Simulation summary

crystal; case; theory; remark; isotropic component of the ¹⁷O hyperfine tensor [MHz]; ¹⁷O hyperfine principal value (smallest in magnitude) [MHz]; ¹⁷O hyperfine principal value (intermediate in magnitude) [MHz]; ¹⁷O hyperfine tensor eigenvalue of greatest magnitude [MHz]
reduced-density amorphous InGaZnO₄ (ρ = 5.53 g cm⁻³); "O atom (neighbours Ga at 1.87 Å (which has 3 O), Ga at 1.91 Å (4 O), In at 2.29 Å (6 O), In at 2.46 Å (6 O); 2.96 Å from the defect) at an O vacancy (charge +1; the missing O was bonded to 2 Ga and 2 Zn; nearest metals Zn at 1.8 Å, Ga at 2.1 Å, Ga at 2.4 Å, Zn at 2.6 Å and Ga at 3.1 Å)"; HSE06 on r2SCAN geometries; "not checked against measurements; a learned potential made the glass; this form is never the stable one in HSE06"; -26.8; -17.7; -18.0; -44.8